DFT results

crystal & system & theory & remark & result \\
\hline
RuO adsorbed on Ru(10-11) & - & r2SCAN+rVV10//rev-vdW-DF2 & the same calculation in rev-vdW-DF2 missed its lab check & E$_{form}$ (ref. Ru(s), H$_{2}$O(g), H$_{2}$(g)) 0.34 eV \\
Mo((CH$_{3}$)$_{3}$CN)Cl$_{2}$ adsorbate on the Mo(110) slab & - & RPBE//rev-vdW-DF2 & the same calculation in rev-vdW-DF2 missed its lab check; a bond is so stretched that an adsorbate may be little more than its pieces; some starts fell apart, so it may be short-lived & formation energy with Mo(s), CH$_{4}$(g), NH$_{3}$(g), HCl(g) and H$_{2}$(g) as reference species 1.49 eV \\
N occupying the oxygen site in a-InGaZnO$_{4}$ cooled from the melt at 3 K/ps & fourfold-coordinated O site, originally 1.88 Å from Ga, 2.02 and 2.10 Å from two Zn, 2.29 Å from In, Fermi level at the bottom of the conduction band, ½N$_{2}$ and ½O$_{2}$ as references & DD-PBE0 & a learned potential made the glass; not checked against measurements, and a related check on crystals missed; one site in one model & formation energy in charge state -1 3.33 eV \\